At the PET-OMAD-S+D3(BJ) (machine-learned potential) level, CaMgSbCl (R-3m, no. 166) shows a formation energy of -1.4 eV per atom.